DFT results

According to DFT-LDA, orthorhombic SiS₂ (remark: doubtful: it relaxed to a cell whose proportions differ from the given one's by over 8%) has a ΔE (vs. I4̄2d phase) of 13.83 meV per atom.
At the PET-OMat-S+D3(BJ) (machine-learned potential) level, AlCuSe₂ (P4₂/m) shows a ΔE (vs. I4̄2d phase) of 133.4 meV per atom.
According to DFT-LDA, InCuTe₂ (R3m) (remark: doubtful: it includes the strain energy of another functional's geometry) has a ΔE (vs. I4̄2d phase) of 47.26 meV per atom.
At the DFT (PBEsol) level, InCuS₂ (R3m) shows a ΔE (vs. I4̄2d phase) of 64.36 meV per atom.